Compound	Space group	Method	Resistivity–mean free path product along the worst axis [×10⁻¹⁶ Ω m²]
Y2ScPd9	P4/mmm	r2SCAN	17.7